{"compound": "HfTi2GeO8", "space_group": "Cmmm", "method": "PET-OMAD-S (machine-learned potential)", "mean atomic volume [Å^3/atom]": 11}
{"compound": "Y4HfZrN6", "space_group": "C2/m, no. 12", "system": "(001) biaxial strain, ε_∥ = -3.6%, ε_⊥ = 0", "method": "HSEsol+SOC", "calculated VBM–CBM gap [eV]": 0.0}
{"compound": "ZnMg3S3Se", "space_group": "R3m, no. 160", "system": "(11-20) biaxial strain, ε_∥ = +1.5%, ε_⊥ = 0", "method": "r²SCAN+D4", "strain-induced change in total energy [meV atom⁻¹]": 4.408, "average in-plane stress (tensile positive) [GPa]": 2.034}
{"compound": "LaZrAg2Sb2", "space_group": "P-3m1, no. 164", "method": "r²SCAN+SOC", "formation energy from the elements [eV/atom]": -0.5}
{"compound": "Sr2HfS4", "space_group": "Pbam, no. 55", "system": "[010] axis strained uniaxially by +1%", "method": "GW (G₀W₀@HSE06)", "calculated VBM–CBM gap [eV]": 3.0}
{"compound": "YNi3ZnAl", "space_group": "P2/m, no. 10", "method": "HSE12s+SOC", "mean atomic volume [Å^3/atom]": 15}
{"compound": "BaMgB2O5", "space_group": "C2, no. 5", "system": "(100) biaxial strain, ε_∥ = +1%, ε_⊥ = 0", "method": "SevenNet-0+D3(BJ) (machine-learned potential)", "strain-induced change in total energy [meV atom⁻¹]": 1.073, "average in-plane stress (tensile positive) [GPa]": 1.274}
{"compound": "Ba2AlTaO6", "space_group": "Fm-3m, no. 225", "system": "under 5 GPa pressure", "method": "DFT-HSE06", "calculated VBM–CBM gap [eV]": 4.8}
{"compound": "Mg2LaTaSe6", "space_group": "R-3", "method": "DFT-PBEsol", "remark": "doubtful", "one-third of the trace of the high-frequency dielectric tensor": 13.23, "polarization-averaged long-wavelength refractive index": 3.637}
{"compound": "stannite-type Ag2ZnSnS4", "method": "evGW@r²SCAN", "calculated direct band gap [eV]": 1.424}
{"compound": "Al3InP4", "space_group": "Cm", "method": "DFT-r2SCAN", "formation energy from the elements [eV/atom]": -0.6}
{"compound": "Sc2S3", "space_group": "C2/m, no. 12", "system": "[010] axis strained uniaxially by -1.5%", "method": "WC", "mean atomic volume [Å^3/atom]": 21}
{"compound": "Hf3C2N", "space_group": "I4/mmm, no. 139", "method": "DFT-HSE06", "second-order elastic constant C33 [GPa]": 561.1, "second-order elastic constant C44 [GPa]": 202.8, "ν_H": 0.180, "longitudinal sound velocity v_l (polycrystalline) [km/s]": 6.470, "transverse elastic wave velocity in the polycrystal [km/s]": 4.042, "Debye temperature from elastic constants [K]": 576.0}
{"compound": "MnIr2", "space_group": "Cmmm", "method": "DFT-HSE06", "mean atomic volume [Å^3/atom]": 14}
{"compound": "In3Al2P2Bi3", "space_group": "R3m", "method": "MACE-MPA-0 (machine-learned potential)", "G_H [GPa]": 12.00, "VRH-averaged elastic modulus E [GPa]": 33.08, "second-order elastic constant C11 [GPa]": 60.87, "second-order elastic constant C12 [GPa]": 35.22, "second-order elastic constant C13 [GPa]": 36.29, "second-order elastic constant C33 [GPa]": 69.92}
{"compound": "Zn2Sn2P3As", "space_group": "C2, no. 5", "method": "DFT-r2SCAN", "bulk elastic modulus [GPa]": 71}